DFT results

[ωB97M-V with measured sublimation enthalpies] reaction Mo(N(CH3)2)4(g) + 4 CH3OH(g) → Mo(s) + 4 HCN(g) + 4 CO(g) + 12 H2(g) + 4 CH3(g) (remark: this method missed its lab check): ΔH_298K for the reaction = 14.68 eV